Simulation summary

With WC+SOC, we obtain for ordered Hf$_{0.5}$Ti$_{0.5}$N in No. 123 a density of states within about 0.2 eV of the Fermi level of 0.382 states/eV per atom and a mean Fermi velocity of 7.783 10⁵ m/s.